First-principles data

At the HSE06 level, Y on Ge's site in alpha-quartz GeO2 [P3121] (charge +1, spin 1, about C1 symmetry, nucleus: Ge with 4 O at 1.72 to 1.81 Å, 4.04 Å from the atom with the most spin) (remark: a lower, rearranged state exists; the ground state is unsure; the isotropic part lacks core polarization) shows a principal HFCC A(⁷³Ge), smallest in magnitude of 8.95 MHz, a ⁷³Ge hyperfine principal value A2 (ordered by magnitude) of 9.11 MHz and a principal component of A(⁷³Ge) with the largest absolute value of 9.70 MHz.

At the HSE06 level, the Sb_Ge-V_Ge associate in Ge (at the measured lattice, charge 0, spin 1/2, about Cs symmetry, nucleus: Ge with 4 Ge at 2.45 to 2.47 Å, 4.09 Å from the atom with the most spin) (remark: the isotropic part lacks core polarization) shows a principal HFCC A(⁷³Ge), smallest in magnitude of -13.3 MHz, a ⁷³Ge hyperfine principal value A2 (ordered by magnitude) of -13.7 MHz and a principal component of A(⁷³Ge) with the largest absolute value of -19.8 MHz.